1. LiCaI3 (#148): r²SCAN+rVV10 net spin moment 0.00 μB/atom
2. GaN: r²SCAN+rVV10 net spin moment 0.00 μB/atom